Simulation summary

Task: estimate the DFT-r2SCAN result for an In atom (bonded to 6 O at 2.04 to 2.40 Å) in amorphous InGaZnO4 (cooled at 3 K/ps) (defect-free, quenched sample 1) (remark: such values missed their lab check, which had only other elements; a learned potential made the glass; the sign means little, as η is near 1).
Answer: ¹¹⁵In nuclear quadrupole coupling constant (C_Q) 211 MHz and asymmetry parameter η of the electric field gradient tensor 0.99